Simulation summary

At the MACE-MPA-0 (machine-learned potential) level, Al2SbAs [Pmn21, orthorhombic] shows a formation energy of -0.3 eV/atom. Experimentally, BP (cubic, F-43m) has a formation enthalpy of -27.6 kcal/mol (298 K). According to MACE-MPA-0 (machine-learned potential), wurtzite BP has a formation energy of -0.4 eV/atom. At the DFT-PBEsol level, CoNi2Mn [P2/m, monoclinic] shows a formation energy of 0.0 eV/atom. According to DFT (LDA), TiSn3O6 [P4/mmm, tetragonal] has a formation energy of -1.9 eV/atom. According to PET-OMat-S (machine-learned potential), Zn2SSe [P3m1, trigonal] (P3m1 ordering, 25% unlike pairs) has a formation energy of -0.8 eV/atom. According to PET-MAD-S 1.6 (machine-learned potential), InB3N4 [Imm2, orthorhombic] (remark: doubtful: it includes the strain energy of another functional's geometry) has a formation energy of -0.2 eV/atom. According to DFT-PBE, Cr6Ru4Ni2B [Fd-3m] has a formation energy of 0.2 eV/atom. According to PET-OMat-S (machine-learned potential), BaCu2S2 [I4/mmm, tetragonal] has a formation energy of -0.9 eV/atom. According to PW91, ZrGeO4 [P-4m2, tetragonal] has a formation energy of -2.4 eV/atom. According to DFT-r2SCAN, SnSi2GeO8 [C2] has a formation energy of -2.3 eV/atom. According to DFT-PBE, a sheet of Re2S2SeTe has a formation energy of -0.2 eV/atom. At the DFT (LDA) level, B2AsSb [R3m, rhombohedral] (remark: doubtful: it includes the strain energy of another functional's geometry) shows a formation energy of 0.2 eV/atom. According to SCAN, LiAu [P2/m] (remark: doubtful: it includes the strain energy of another functional's geometry) has a formation energy of -0.6 eV/atom. According to DFT-PBE, InAlN2 [Cm] (remark: doubtful: it includes the strain energy of another functional's geometry) has a formation energy of -0.6 eV/atom. At the TPSS level, SnGe2Si2 [Cm, monoclinic] (remark: doubtful: it includes the strain energy of another functional's geometry) shows a formation energy of 0.1 eV/atom. At the DFT-PBEsol level, CdZnSn4O10 [Amm2, orthorhombic] shows a formation energy of -1.6 eV/atom. According to SevenNet-l3i5 (machine-learned potential), KIn2Cl3 [Immm, orthorhombic] has a formation energy of -1.2 eV/atom. At the DFT-PBE level, Al3As2Sb [P3m1, trigonal] shows a formation energy of -0.3 eV/atom. At the DFT-PBE level, TiWO5 [Amm2, orthorhombic] (remark: doubtful: it includes the strain energy of another functional's geometry) shows a formation energy of -2.4 eV/atom. According to DFT-r2SCAN, Li3PS2Se2 [Fmm2, orthorhombic] has a formation energy of -1.0 eV/atom. According to PET-OMat-S (machine-learned potential), Li3Ti2Ir3B [R3m, rhombohedral] has a formation energy of -0.4 eV/atom. According to DFT-PBE, SiGa [I-4m2] has a formation energy of 0.3 eV/atom. According to revPBE, ZrMoO5 [Pm, monoclinic] has a formation energy of -2.5 eV/atom. In the lab, Ca2SiO4 (P21/c) shows a formation enthalpy of -2255.2 kJ/mol, or -3.3391 eV/atom (monoclinic, 298 K). At the PBE+D3(BJ) level, Ca2SiO4 [P21/c, monoclinic] shows a formation energy of -3.1 eV/atom.